{"compound": "adsorbate-free Cu(111) against model SiOCH (methylated a-SiO2, 2.8 Si-bound CH3 and 1.4 OH per square nanometre)", "system": "initial uptake of bis(cyclopentadienyl)ruthenium after the inhibitor butylphosphonic acid (100 Pa; a layer with a one-molecule gap in each cell wherever it stays, which leaves SiOCH with none), precursor gas at 10 Pa", "method": "transition-state theory on r2SCAN+rVV10 (no better than guessing on published processes)", "remark": "this method missed its lab check on sticking probabilities; first steps on ideal surfaces, not a film's selectivity; one patch of a glass that a learned potential made; the limits are for a further step that takes 1 s or no time; the slab may have a lower form; this approach missed its lab check on selectivity; uptake on Cu(111) is rough; uptake on SiOCH may be too low", "lower limit of log_10[R_uptake(Cu(111))/R_uptake(SiOCH)] at 150 °C": -13.7, "orders of magnitude by which uptake on Cu(111) is faster than on SiOCH at 150 °C, upper limit": -12.1}